{"compound": "clean m-HfO2(-111)", "system": "I atom (bonded to Hf of the surface; accepting an H bond from O) of reacted HI (split into I (on Hf) and H (on O)), at a coverage of 0.76/nm²", "method": "r2SCAN ΔSCF on r2SCAN+rVV10 geometries", "remark": "not checked against measurements; other products may be lower", "I 3d5/2 binding energy shift relative to I bonded to H in gas-phase HI [eV]": -3.42, "ΔBE_initial(I 3d5/2) vs. I bonded to H in HI(g) [eV]": -1.21, "final-state relaxation contribution to the I 3d5/2 chemical shift from iodine bonded to hydrogen in the free HI molecule [eV]": -2.21}
{"compound": "Ru(0001), with a quarter layer of O in hcp hollows (2×2)", "system": "I atom (bonded to Si) of intact adsorbed SiI4, coverage 0.99 per nm²", "method": "RPBE ΔSCF on r2SCAN+rVV10 geometries", "remark": "not checked against measurements; at best metastable, as a reacted form is lower; a charge-transfer final state, so the main line may lie higher", "I 3d5/2 binding energy shift relative to I bonded to Si in gas-phase SiI4 (work function of the adsorbate-free surface added) [eV]": -2.12}
{"compound": "fluorinated anatase TiO2(101), with 5.2 terminal F and 5.2 bridging F per nm²", "system": "I atom (bonded to Ti of the surface) of reacted SiH2I2 (split into FH2ISi (with F from the slab, with no bond to the surface) and I (on Ti)), coverage 0.86 per nm²", "method": "HSE06 ΔSCF on r2SCAN+rVV10 geometries", "remark": "not checked against measurements; other products may be lower", "I 3d5/2 binding energy shift relative to I bonded to Si in gas-phase SiH2I2 [eV]": -0.88}
{"compound": "Ir(111) surface with a 1/4 ML (2×2) oxygen overlayer in fcc hollow sites", "system": "I atom (in I3Ti; bonded to Ti, and to Ir of the surface; one of 2 alike) of reacted TiI4 (split into I3Ti (on Ir and O) and I (on Ir)), at a coverage of 0.98/nm²", "method": "RPBE ΔSCF on r2SCAN+rVV10 geometries", "remark": "not checked against measurements; other products may be lower", "core-level I 3d5/2 binding-energy shift (relative to I bonded to Ti in gaseous titanium tetraiodide, after adding the adsorbate-free surface's work function) [eV]": -1.58}
{"compound": "GaAs(110) (clean surface)", "system": "I atom (in H2ISi; bonded to Si) of reacted SiH2I2 (split into H2ISi (on As) and I (on Ga)), at a coverage of 0.74/nm²", "method": "HSE06 ΔSCF on r2SCAN+rVV10 geometries", "remark": "not checked against measurements; other products may be lower", "I 3d5/2 binding energy shift relative to I bonded to Si in gas-phase SiH2I2 [eV]": -1.20}
{"compound": "non-crystalline SiO2 carrying 4.1 OH per nm² of surface", "system": "I atom (in a molecule with no bond to the surface; bonded to Si; one of 4 alike) of intact adsorbed SiI4, at a coverage of 0.69/nm²", "method": "HSE06 ΔSCF on r2SCAN+rVV10 geometries", "remark": "not checked against measurements; one small patch, and a learned potential made the glass; the surface is metastable, as it has a lower form", "I 3d5/2 binding energy shift relative to I bonded to Si in gas-phase SiI4 [eV]": -0.67}